trivalent Si (bonded to one Ge, one O and one Si) with added Cl near the interface of the HfO2/SiO2 gate dielectric with strained Si0.5Ge0.5(001) lattice-matched to Si, depth 0.4 Å in Si0.5Ge0.5, interface 4 = lower (001) Si0.5Ge0.5 face meeting SiO2 | HISS (remark: one site in one model; shallow levels aren't counted; a lower structure may be missing) | charge state stable throughout the band gap of Si0.5Ge0.5 0.00 e